{"compound": "C₉H₅O₅Re", "space_group": "P-1, No. 2", "method": "r²SCAN+rVV10", "mean Bader charge (Re) [e]": 1.30, "mean Bader charge (H) [e]": 0.24, "mean Bader charge (C) [e]": 0.40, "mean Bader charge (O) [e]": -1.22}
{"compound": "Mn2VF8", "space_group": "I-42m", "method": "r²SCAN+U", "mean Bader charge (Mn) [e]": 1.74, "mean Bader charge (V) [e]": 2.39, "mean Bader charge (F) [e]": -0.73}
{"compound": "Y2Ir5AlB2", "space_group": "P4/mbm", "method": "DFT (r2SCAN)", "mean Bader charge (Y) [e]": 1.73, "mean Bader charge (Ir) [e]": -1.10, "mean Bader charge (Al) [e]": 2.04, "mean Bader charge (B) [e]": 0.01}
{"compound": "Al2 Ge1 O5", "space_group": "Cmcm, No. 63", "method": "DFT (r2SCAN)", "mean Bader charge (Al) [e]": 2.59, "mean Bader charge (Ge) [e]": 2.57, "mean Bader charge (O) [e]": -1.55}
{"compound": "intermetallic Mg₆Pd₂Au", "space_group": "P4₂/mnm, No. 136", "method": "DFT (r2SCAN)", "mean Bader charge (Mg) [e]": 1.43, "mean Bader charge (Pd) [e]": -3.15, "mean Bader charge (Au) [e]": -2.26}
{"compound": "intermetallic V₆Mo₅Ni", "space_group": "Immm, No. 71", "method": "DFT (r2SCAN)", "mean Bader charge (V) [e]": 0.70, "mean Bader charge (Mo) [e]": -0.65, "mean Bader charge (Ni) [e]": -0.98}
{"compound": "Fr2K2OI2", "space_group": "I4/mmm", "method": "r²SCAN+rVV10", "mean Bader charge (Fr) [e]": 0.77, "mean Bader charge (K) [e]": 0.80, "mean Bader charge (O) [e]": -1.50, "mean Bader charge (I) [e]": -0.81}
{"compound": "intermetallic Ca₄PdAg", "space_group": "C2/c, No. 15", "method": "DFT (r2SCAN)", "mean Bader charge (Ca) [e]": 1.18, "mean Bader charge (Pd) [e]": -2.25, "mean Bader charge (Ag) [e]": -2.49}
{"compound": "MoIr₂Ge₃ (molybdenum iridium germanide)", "space_group": "Pmc2₁, No. 26", "method": "DFT (r2SCAN)", "mean Bader charge (Mo) [e]": 0.59, "mean Bader charge (Ir) [e]": -0.69, "mean Bader charge (Ge) [e]": 0.26}
{"compound": "intermetallic Au₃Bi", "space_group": "R-3m, No. 166", "method": "DFT (r2SCAN)", "mean Bader charge (Au) [e]": -0.21, "mean Bader charge (Bi) [e]": 0.62}
{"compound": "ZnZrTe2", "space_group": "Amm2", "method": "DFT (r2SCAN)", "mean Bader charge (Zn) [e]": 0.15, "mean Bader charge (Zr) [e]": 1.58, "mean Bader charge (Te) [e]": -0.86}
{"compound": "Y2ScAl2", "space_group": "P4/mbm", "method": "DFT (r2SCAN)", "mean Bader charge (Y) [e]": 1.43, "mean Bader charge (Sc) [e]": 0.96, "mean Bader charge (Al) [e]": -1.91}
{"compound": "RbBiIn₂Br₆ (rubidium bismuth indium bromide)", "space_group": "R3, No. 146", "method": "r²SCAN+rVV10", "mean Bader charge (Rb) [e]": 0.85, "mean Bader charge (Bi) [e]": 1.54, "mean Bader charge (In) [e]": 0.73, "mean Bader charge (Br) [e]": -0.64}
{"compound": "Y₂AgC (yttrium silver carbide)", "space_group": "R-3m, No. 166", "method": "DFT (r2SCAN)", "mean Bader charge (Y) [e]": 1.71, "mean Bader charge (Ag) [e]": -1.12, "mean Bader charge (C) [e]": -2.30}
{"compound": "intermetallic Pt₄GaBi₅", "space_group": "C2/m, No. 12", "method": "DFT (r2SCAN)", "mean Bader charge (Pt) [e]": -0.82, "mean Bader charge (Ga) [e]": 0.82, "mean Bader charge (Bi) [e]": 0.49}
{"compound": "intermetallic La₃NiPt₃", "space_group": "Imm2, No. 44", "method": "DFT (r2SCAN)", "mean Bader charge (La) [e]": 1.53, "mean Bader charge (Ni) [e]": -0.39, "mean Bader charge (Pt) [e]": -1.40}
{"compound": "Cs3Ta2Ni3S8", "space_group": "C2", "method": "r²SCAN+rVV10", "mean Bader charge (Cs) [e]": 0.82, "mean Bader charge (Ni) [e]": 0.49, "mean Bader charge (Ta) [e]": 1.90, "mean Bader charge (S) [e]": -0.97}
{"compound": "CsZn₄As₃ (cesium zinc arsenide)", "space_group": "P4/mmm, No. 123", "method": "DFT (r2SCAN)", "mean Bader charge (Cs) [e]": 0.77, "mean Bader charge (Zn) [e]": 0.57, "mean Bader charge (As) [e]": -1.02}
{"compound": "RbTl₄I₅ (rubidium thallium iodide)", "space_group": "Immm, No. 71", "method": "r²SCAN+rVV10", "mean Bader charge (Rb) [e]": 0.81, "mean Bader charge (Tl) [e]": 0.59, "mean Bader charge (I) [e]": -0.64}
{"compound": "H4 S1 Sc2", "space_group": "R-3m, No. 166", "method": "DFT (r2SCAN)", "mean Bader charge (Sc) [e]": 1.81, "mean Bader charge (H) [e]": -0.59, "mean Bader charge (S) [e]": -1.25}
{"compound": "Rb₃K₅Cl₈ (rubidium potassium chloride)", "space_group": "R-3m, No. 166", "method": "r²SCAN+rVV10", "mean Bader charge (Rb) [e]": 0.85, "mean Bader charge (K) [e]": 0.85, "mean Bader charge (Cl) [e]": -0.85}
{"compound": "Ge1 Ni4 P3 Sr2", "space_group": "P-4m2, No. 115", "method": "DFT (r2SCAN)", "mean Bader charge (Sr) [e]": 1.35, "mean Bader charge (Ni) [e]": -0.07, "mean Bader charge (Ge) [e]": -0.02, "mean Bader charge (P) [e]": -0.80}
{"compound": "intermetallic Ba₃Ni₃Ga₈", "space_group": "Immm, No. 71", "method": "DFT (r2SCAN)", "mean Bader charge (Ba) [e]": 1.17, "mean Bader charge (Ni) [e]": -0.46, "mean Bader charge (Ga) [e]": -0.26}
{"compound": "Tl2SnCl2F4", "space_group": "C2/m", "method": "r²SCAN+rVV10", "mean Bader charge (Tl) [e]": 0.85, "mean Bader charge (Sn) [e]": 2.62, "mean Bader charge (Cl) [e]": -0.63, "mean Bader charge (F) [e]": -0.77}
{"compound": "Li₂NpPuN₄ (lithium neptunium plutonium nitride)", "space_group": "I-4m2, No. 119", "method": "DFT (r2SCAN)", "mean Bader charge (Li) [e]": 0.88, "mean Bader charge (Np) [e]": 2.32, "mean Bader charge (Pu) [e]": 2.10, "mean Bader charge (N) [e]": -1.55}
{"compound": "C₁₀H₂₈Cl₂N₂O₂S₂", "space_group": "P-1, No. 2", "method": "r²SCAN+rVV10", "mean Bader charge (C) [e]": -0.02, "mean Bader charge (H) [e]": 0.15, "mean Bader charge (O) [e]": -1.35, "mean Bader charge (N) [e]": -1.17, "mean Bader charge (S) [e]": 1.27, "mean Bader charge (Cl) [e]": -0.78}
{"compound": "Au7InAl2", "space_group": "I4/mmm", "method": "DFT (r2SCAN)", "mean Bader charge (Au) [e]": -0.72, "mean Bader charge (In) [e]": 0.90, "mean Bader charge (Al) [e]": 2.08}
{"compound": "PtZnSi", "space_group": "Pnma", "method": "DFT (r2SCAN)", "mean Bader charge (Pt) [e]": -1.52, "mean Bader charge (Zn) [e]": 0.48, "mean Bader charge (Si) [e]": 1.04}
{"compound": "NpIrAl₄Si₂ (neptunium iridium aluminum silicide)", "space_group": "P4/mmm, No. 123", "method": "DFT (r2SCAN)", "mean Bader charge (Np) [e]": 1.37, "mean Bader charge (Ir) [e]": -4.98, "mean Bader charge (Al) [e]": 1.88, "mean Bader charge (Si) [e]": -1.96}
{"compound": "V₂Se₃ (vanadium selenide)", "space_group": "C2/m, No. 12", "method": "r²SCAN+rVV10", "mean Bader charge (V) [e]": 1.18, "mean Bader charge (Se) [e]": -0.78}
{"compound": "LiPu4O12", "space_group": "P-1", "method": "r²SCAN+U", "mean Bader charge (Li) [e]": 0.92, "mean Bader charge (Pu) [e]": 2.69, "mean Bader charge (O) [e]": -0.97}
{"compound": "intermetallic MoFeNiRh", "space_group": "I-4m2, No. 119", "method": "DFT (r2SCAN)", "mean Bader charge (Mo) [e]": 0.70, "mean Bader charge (Fe) [e]": 0.32, "mean Bader charge (Ni) [e]": -0.28, "mean Bader charge (Rh) [e]": -0.75}